Calculated properties

crystal & space group & functional & atomic volume [Å3/atom] \\
\hline
BaSrZrTiO6 & F-43m & LAK & 13.7 \\
Ta4NbW intermetallic & P4/mmm, No. 123 & PBEsol & 17.3 \\
Ag5F4Br & I4/m & PET-MAD-S 1.6 (machine-learned potential) & 16.4 \\
KCuH2 (potassium copper hydride) & I-42d, No. 122 & r2SCAN & 13.3 \\